DFT results

formula & symmetry & case & method & result \\
\hline
K4ZnP2 & R-3m & under +3% of biaxial strain in the (0001) plane (on the ordered crystal's own axes) & HSE03 & theoretical widest gap in the density of states around EF 1.389 eV; theoretical E_LUMO − E_HOMO 1.389 eV \\
orthorhombic Ga2InP2As & Imm2, orthorhombic & (010) surface, film 6.0 angstroms in thickness & r²SCAN & VBM depth below vacuum 5.3 eV \\
hexagonal ScAl2As3 & P-6m2, hexagonal & neutral scandium vacancy, cell size N_atoms = 24 & PBE & electronic DOS in a window of about ±0.4 eV centered on the Fermi energy 0.360 states/eV per atom \\
tetragonal MnFe2Co & P4mm, tetragonal & (110) surface, film 7.9 angstroms in thickness & MACE-MPA-0 (machine-learned potential) & surface energy per unit area 2.3 J/m² \\